Simulation summary

Mg<sub>4</sub>Ag<sub>3</sub>Al (space group P4/mmm)
functional: PBEsol
density of states within about 0.4 eV of the Fermi level: 0.302 states/eV per atom

Cr2GaC MAX phase (space group P63/mmc), Li substituting for Ga, 1 in 8
functional: HSE12s
density of states within about 0.4 eV of the Fermi level: 0.250 states/eV per atom

TaV<sub>2</sub>Fe<sub>3</sub> (space group P4/mmm), neutral vanadium-site vacancy (v<sub>V</sub>), calculated in a cell of 24 atoms
functional: HSE06
remark: doubtful
density of states within about 0.4 eV of the Fermi level: 0.476 states/eV per atom

Ir5ZnAl4 (space group P4/mmm), Si substituting for Al (8-fold site), 1 in 16
functional: r²SCAN
density of states within about 0.4 eV of the Fermi level: 0.192 states/eV per atom

LaRhPd<sub>2</sub>Al<sub>4</sub> (space group R-3m), neutral Pd-on-Rh antisite (Pd<sub>Rh</sub>), calculated in a cell of 32 atoms
functional: HSE06
density of states within about 0.4 eV of the Fermi level: 0.388 states/eV per atom

D1a TiCu<sub>4</sub>
functional: mTASK
density of states within about 0.4 eV of the Fermi level: 0.466 states/eV per atom

HfPtNiZn (space group F-43m)
functional: r²SCAN+SOC
density of states within about 0.4 eV of the Fermi level: 0.561 states/eV per atom

CoNi<sub>4</sub>Si<sub>10</sub> (space group C2/m)
functional: mBEEF
density of states within about 0.4 eV of the Fermi level: 0.211 states/eV per atom

Sr<sub>3</sub>Ga<sub>2</sub>As<sub>4</sub> (space group C2/m)
functional: r²SCAN
density of states within about 0.4 eV of the Fermi level: 0.070 states/eV per atom

Sc<sub>5</sub>Ga<sub>2</sub>Te (space group Fmmm), neutral Te-site vacancy (V<sub>Te</sub>), calculated in a cell of 32 atoms
functional: r²SCAN+SOC
density of states within about 0.4 eV of the Fermi level: 1.033 states/eV per atom

CoTeS2 (space group R-3m), P substituting for S, 7.14% P
functional: PBEsol
remark: doubtful: the cells may differ in a second way, such as a distortion that only some of them made, so their differences needn't come from the stated change
density of states within about 0.4 eV of the Fermi level: 0.413 states/eV per atom

Ba2Pt4AsP (space group F222)
functional: OFR2
density of states within about 0.4 eV of the Fermi level: 0.377 states/eV per atom
energy of mixing from BaPt2P and BaPt2As in the I41/amd structure: -7.792 meV/atom

MnCu<sub>4</sub>ZnAl<sub>2</sub> (space group P4/mmm), neutral Mn-on-Al antisite (Mn<sub>Al</sub>) (next to 8 Cu and 4 Zn), calculated in a cell of 32 atoms
functional: PBEsol
density of states within about 0.4 eV of the Fermi level: 0.458 states/eV per atom
spin polarisation near the Fermi level: -25.95 %
net spin moment of the cell: 15.64 μB
largest spin moment on one atom: 3.361 μB

MgHf2Ni9 (space group P4/mmm), Zr substituting for Hf, 1 in 8
functional: PBEsol
density of states within about 0.4 eV of the Fermi level: 0.870 states/eV per atom
spin polarisation near the Fermi level: -19.86 %
net spin moment of the cell: 4.09 μB
largest spin moment on one atom: 0.352 μB

Pt<sub>4</sub>SSe<sub>4</sub>Te<sub>3</sub> (space group Pm), neutral Pt-site vacancy (V<sub>Pt</sub>) (site 3 of 4), calculated in a cell of 24 atoms
functional: HSE06
density of states within about 0.4 eV of the Fermi level: 0.192 states/eV per atom

CaPtSb (space group Pnma)
functional: HISS
density of states within about 0.4 eV of the Fermi level: 0.318 states/eV per atom